Computed values

| crystal | symmetry | theory | mixing energy relative to Ge and Si in the Fd-3m structure [meV per atom] |
|---|---|---|---|
| zinc blende SiGe | F-43m | GFN1-xTB (tight binding) | -50.24 |